Simulation summary

With PET-OMat-S (machine-learned potential), we obtain for hexagonal TiNiGe (P-62m) a lowest zone-centre optic mode frequency (negative when imaginary) of 82.38 1/cm.
With WC, we obtain for orthorhombic Na2InGaSe4 (Amm2) (remark: doubtful) a directionally averaged hole effective mass (harmonic mean) of 1.306 m₀.